Calculations on Pm-3n Nb3Sn(100) on Pm-3n Nb3Ge(100) with r²SCAN+rVV10 yield a work of separation of 4.83 J/m², a shortest distance across of 2.59 Å and a contact potential of -0.386 eV. Calculations on the TaN(10-10) (P-6m2)/tetragonal HfO2(001) interface with r²SCAN+rVV10 (remark: this method failed a lab check: work of separation) yield a work of separation of 0.831 J/m². With r²SCAN+rVV10, we obtain for Fm-3m YN(100) on Fm-3m MgO(100) a work of separation of 0.519 J/m², a shortest distance across of 2.54 Å and an interface dipole of 0.169 eV. With r²SCAN+rVV10, we obtain for the rhombohedral CdCl2(0001)/orthorhombic Ta3N5(001) interface a work of separation of 0.336 J/m², a shortest distance across of 2.89 Å and an interface dipole of -0.640 eV. With r²SCAN+rVV10, we obtain for the rhombohedral CaCN2(11-20)/tetragonal ZnGeP2(101) interface, lattice match 3 a work of separation of 0.920 J/m², a shortest distance across of 2.00 Å and an interface dipole of -1.35 eV. With r²SCAN+rVV10, we obtain for the body-centered tetragonal In(001)/rhombohedral LiPb(10-11) interface a work of separation of 0.917 J/m², a shortest distance across of 3.07 Å and a contact potential of -0.0674 eV. With r²SCAN+rVV10, we obtain for Pa-3 CoS2(100) on P4/mmm TiAl(001) a work of separation of 4.23 J/m², a shortest distance across of 2.33 Å and a contact potential of 0.211 eV. With r²SCAN+rVV10, we obtain for the tetragonal CrO2(110)/monoclinic AlWO4(20-1) interface (remark: this method failed a lab check: work of separation) a work of separation of 2.49 J/m². With r²SCAN+rVV10, we obtain for the hexagonal Tb(0001)/tetragonal TaMoN(001) interface a work of separation of 2.79 J/m², a shortest distance across of 2.35 Å and a contact potential of 0.613 eV. With r²SCAN+rVV10, we obtain for the monoclinic CuAl(001)/cubic BaNbO3(100) interface a work of separation of 2.15 J/m², a shortest distance across of 1.97 Å and a contact potential of 2.03 eV. With r²SCAN+rVV10, we obtain for the cubic ZrMo2(111)/rhombohedral Sb2Te2Se(0001) interface (remark: this method failed a lab check: work of separation) a work of separation of 2.81 J/m². Calculations on the hexagonal MgB2(10-11)/bcc V(110) interface, lattice match 2 with r²SCAN+rVV10 yield a work of separation of 4.51 J/m², a shortest distance across of 2.19 Å and a contact potential of -1.38 eV. With r²SCAN+rVV10, we obtain for the scheelite-type ZrGeO4(001)/scheelite-type HfGeO4(001) interface a work of separation of 2.83 J/m², a shortest distance across of 2.25 Å and an interface dipole of -0.180 eV. With r²SCAN+rVV10, we obtain for P21/c HfO2(10-1) on Pmc21 ScAlN2(110) [wurtzite (10-10)] a work of separation of 2.78 J/m², a shortest distance across of 1.88 Å and an interface dipole of 0.856 eV. With r²SCAN+rVV10, we obtain for the columbite CaNb2O6(100)/ferroelectric orthorhombic ZrO2(210) interface a work of separation of 1.79 J/m², a shortest distance across of 2.15 Å and an interface dipole of -3.52 eV. With r²SCAN+rVV10, we obtain for the rhombohedral Al4C3(0001)/hexagonal GaN(0001)B interface, lattice match 3 a work of separation of 3.10 J/m², a shortest distance across of 1.93 Å and an interface dipole of -2.55 eV. Calculations on P4132 Ta3Al2C(110) on Fd-3m Bi2Ir2O7(110), fit 2 with r²SCAN+rVV10 yield a work of separation of 4.59 J/m², a shortest distance across of 1.81 Å and a contact potential of -0.404 eV. Calculations on the cubic CaO(100)/trigonal La2O2Se(0001) interface with r²SCAN+rVV10 yield a work of separation of 1.05 J/m², a shortest distance across of 2.33 Å and an interface dipole of -0.729 eV. With r²SCAN+rVV10, we obtain for the orthorhombic Sr2Ge(001)/PuBr3-type DyCl3(010) interface a work of separation of 0.461 J/m², a shortest distance across of 2.95 Å and an interface dipole of -1.34 eV. Calculations on the GeO2(110) (rutile type)–Cu(001) interface with r²SCAN+rVV10 (remark: this method failed a lab check: a work of adhesion's change between two substrates) yield a work of separation of 1.54 J/m², a work of adhesion (at most twice the metal's surface energy) of 1.54 J/m² and a contact angle of 104 degrees. With r²SCAN+rVV10, we obtain for the α-Al(111)/hexagonal MoTe2(0001) interface (remark: this method failed a lab check: work of separation) a work of separation of 0.457 J/m². With r²SCAN+rVV10, we obtain for the orthorhombic Cr3C2(001)/hexagonal WC(10-10) interface a work of separation of 5.91 J/m², a shortest distance across of 1.87 Å and a contact potential of -0.844 eV. With r²SCAN+rVV10, we obtain for P42/nmc ZrO2(001) on R-3m NaHF2(01-12), fit 2 a work of separation of 0.567 J/m², a shortest distance across of 2.20 Å and an interface dipole of 1.68 eV. Calculations on the tetragonal BAsO4(100)/anti-Ruddlesden-Popper Ca4P2O(001) interface with r²SCAN+rVV10 yield a work of separation of 0.411 J/m², a shortest distance across of 2.39 Å and an interface dipole of 1.17 eV. Calculations on Pbcn V2C(111) on Fm-3m TiN(100) with r²SCAN+rVV10 yield a work of separation of 3.27 J/m², a shortest distance across of 1.89 Å and a contact potential of 0.957 eV. With r²SCAN+rVV10, we obtain for Ag(001) on BiOCl(001) (matlockite structure) (remark: this method failed a lab check: a work of adhesion's change between two substrates) a work of separation of 0.460 J/m², a work of adhesion (at most twice the metal's surface energy) of 0.461 J/m² and a contact angle of 130 degrees. With r²SCAN+rVV10, we obtain for the rhombohedral KLaO2(10-14)/trigonal La2O3(01-11) interface a work of separation of 0.864 J/m², a shortest distance across of 2.37 Å and an interface dipole of -1.13 eV. With r²SCAN+rVV10, we obtain for the cubic ZnSe(110)/2H-AgAlO2(10-10) interface a work of separation of 0.626 J/m², a shortest distance across of 2.04 Å and an interface dipole of 0.502 eV. Calculations on the X1 oxyorthosilicate-structured La2SiO5(100)–Ga(010) interface with r²SCAN+rVV10 (remark: this method failed a lab check: a work of adhesion's change between two substrates) yield a work of separation of 0.880 J/m², a work of adhesion (at most twice the metal's surface energy) of 0.878 J/m² and a contact angle of 110 degrees. With r²SCAN+rVV10, we obtain for P-4m2 HgCdTe2(100) [zincblende (110)] on I222 Ag2BaSnS4(001) a work of separation of 0.325 J/m², a shortest distance across of 2.69 Å and an interface dipole of -0.0444 eV. With r²SCAN+rVV10, we obtain for the rhombohedral TlErS2(0001)/orthorhombic Ta3N5(001) interface a work of separation of 0.416 J/m², a shortest distance across of 2.84 Å and an interface dipole of 0.0674 eV. Calculations on the hexagonal Pd2Ge(10-10)/cubic TaN(100) interface with r²SCAN+rVV10 yield a work of separation of 2.19 J/m², a shortest distance across of 2.25 Å and a contact potential of 1.54 eV.